Calculated properties

When rhombohedral BeB<sub>2</sub>O<sub>4</sub> in R-3 is calculated with r2SCAN, the energy gain upon hole self-trapping is 0.93 eV and the depth of the hole polaron level is 2.39 eV.
When rhombohedral Ti<sub>2</sub>SnMo(PO<sub>4</sub>)<sub>6</sub> in R3 is calculated with r²SCAN+U+rVV10, the volume is 13.4 Å³/atom.
When the (150) surface of YGe3 in Cmcm is calculated with LDA, the surface energy per unit area is 1.12 J m-2.
When orthorhombic Rb<sub>2</sub>GeCl<sub>4</sub> in P2<sub>1</sub>2<sub>1</sub>2 is calculated with HSE06, the theoretical direct band gap is 4.70 eV and the theoretical E<sub>gap</sub> with SO coupling is 4.18 eV.
When rhombohedral Na<sub>2</sub>Ba<sub>2</sub>O<sub>3</sub> in R-3m is calculated with r²SCAN+rVV10, the magnetic moment per atom is 0.00 μB/atom.
When Nd6Ge2RuS14 in P3 is calculated with r2SCAN, the heat of formation is -1.74 eV per atom.
When the (11-20) surface of K3Pd8Hg in R3m is calculated with r²SCAN+rVV10, the surface energy per unit area is 1.07 J m-2.
We ran RPBE on a (001)-oriented surface of orthorhombic MnCo<sub>5</sub>Pt<sub>4</sub> in Cmcm (slab: large) and found that its RPBE-calculated oxygen adsorption energy ΔE_O* is 0.48 eV.
We ran HSEsol on SnO2 in Pbca and found that its magnetic moment per atom is 0.00 μB/atom.
We ran r2SCAN on Ta5Au6C4 in P-3m1 and found that its magnetic moment per atom is 0.00 μB/atom.
We ran r2SCAN on cubic BaSrHfSnO<sub>6</sub> in F-43m and found that its optical dielectric constant calculated with r2SCAN is 4.05.
We ran r2SCAN on monoclinic Ba<sub>3</sub>PtZrSe<sub>4</sub>S<sub>2</sub> in Cc and found that its magnetic moment per atom is 0.00 μB/atom.